Simulation summary

cubic copper (space group Fm3̄m), cleavage along a (111) plane doped with Sn at Cu sites, Sn areal density 2.01 nm⁻², i.e. 1 per 9 in-plane primitive cells, uncharged cell, interlayer spacing 2.06 Å at the cut by RPBE on rescaled r2SCAN geometries (remark: not checked against measurements) -> change in work of separation per Sn solute atom vs. the undoped crystal, without surface relaxation -0.85 eV, rigid-block cohesive strength estimated at the separation of maximum traction in r2SCAN 15.7 GPa, relative change in cohesive strength vs. the pure crystal (estimated at the r2SCAN peak-stress separation) -9.5 %